An F atom (bonded to Mo; one of 3 alike) of intact adsorbed MoF6 on wurtzite ZnO(10-10) bearing 11.9 F per nm² after fluorination (coverage 0.75 per nm²) was studied in r²SCAN+rVV10 (remark: the surface is metastable, as it has a lower form; partly dissociated, with a bond stretched by over 18%; at best metastable, as a reacted form is lower; a bond of the surface opens), where its fluorine–molybdenum bond length equals 1.85 Å and its perpendicular height above the outermost heavy atom of the adsorbate-free substrate equals 0.9 Å.